compound  system  method  remark  result
gaseous [Ba(OtBu)2]2  -  PBE0-D3(BJ)  -  shortest Ba–O bond distance between the central atom and a ligand 2.305 Å; longest Ba-O bond length, centre to ligand 2.759 Å; partial charge on the central Ba from IAO population analysis 1.87 e; net Bader charge on the Ba center 1.62 e; internuclear distance between the central atoms 3.535 Å
H-terminated 4H-SiC(0001) (one H per surface Si atom)  gain peak (mostly the Si-H stretch of SiH bonded to three C) in the infrared difference spectrum (after less before, reacting groups only, field normal to the surface, 20 cm-1 line width) of the step Si-H* + MoO2Cl2 → Si-MoO2Cl* + HCl, 1.0 nm² cell  r²SCAN+rVV10  not checked against measurements; the product may have lower forms  infrared intensity per cell of a single line as high as the gain peak 22 km/mol
dried amorphous SiO2 substrate with exposed, strained silicon sites and 1.4 × 10¹⁴ free OH groups per cm²  surface Si atom (bonded to 4 O, and to O of the adsorbate; 1.0 Å below the adsorbate-free surface's top heavy atom) beside intact adsorbed H2O2, coverage 0.69 per nm²  r²SCAN+rVV10  one small patch, and a learned potential made the glass; the surface is metastable, as it has a lower form  smallest bond length d(Si–O) 1.66 Å; distance from Si to its farthest bonded O neighbor 1.80 Å; Si–O bond length to the adsorbate 1.82 Å
hexagonal GaN  Be–H defect pair (Be_Ga–H_i), charge 0, C3v symmetry, local vibrational mode: the 3rd highest of 5, in a phonon gap  HSE06 at r²SCAN's lattice  its lab check passed, but had no case like this  ω_harm 517 cm^-1